Crystal & Space group & Theory & Remark & Energy of mixing from LaIn6 and LaGa6 in the P4/nbm structure [meV/atom] \\
\hline
La$_{2}$InGa$_{11}$ & Cm & DFT-LDA & doubtful: it includes the strain energy of another functional's geometry & -0.799 \\